Calculated properties

1. wurtzite GaN (P63mc), In on Ga's site next to Mg on Ga's site, charge 0, spin 1/2, about C1 symmetry, nucleus: Ga with 4 N at 1.91 to 1.96 Å, 1.91 Å from the atom with the most spin, the 2nd highest in isotropic coupling's size of 3 such: HSE06 hybrid DFT (remark: may not be the lowest state of this charge; the cell is far too small for this state; sensitive to the k-mesh; the isotropic part lacks core polarization) isotropic hyperfine parameter a(⁶⁹Ga) -38.3 MHz, Ga-69 dipolar hyperfine constant A_dip (A∥ = A_iso + 2A_dip) 1.00 MHz